We ran r2SCAN meta-GGA on PdNi3CaB in P6/mmm and found that its ⟨V_Bader⟩(Ca) is 12.4 Å^3, its ⟨V_Bader⟩(Ni) is 13.2 Å^3, its ⟨V_Bader⟩(Pd) is 18.6 Å^3 and its ⟨V_Bader⟩(B) is 7.8 Å^3.